Calculated properties

With OFR2, we obtain for SrMgCu10 (space group Pmmm, #47) a density of states within about 0.4 eV of the Fermi level of 0.335 states/eV per atom.